As1 Gd1 O1 [No. 44] / DFT-r2SCAN / volume per atom: 19 Å³ per atom
Au1 Pd1 Sc1 Y1 [No. 38] / DFT-r2SCAN / shortest Y–Pd distance: 2.77 Å / shortest Sc–Au distance: 2.88 Å
Eu6 O12 Ru1 [No. 148] / DFT-r2SCAN / 5d orbital population per Eu atom (occupied states): 1.1 / E_F-referenced center of mass of the occupied Eu 5d partial DOS: -2.99 eV / 4f orbital population per Eu atom (occupied states): 6.2 / E_F-referenced center of mass of the occupied Eu 4f partial DOS: -1.06 eV / 4d orbital population per Ru atom (occupied states): 5.5 / E_F-referenced center of mass of the occupied Ru 4d partial DOS: -4.31 eV
Br2 I4 K2 Nb1 [No. 12] / DFT-HSE06 / max. abs. magnetic moment per Nb atom (within atomic spheres): 0.69 μB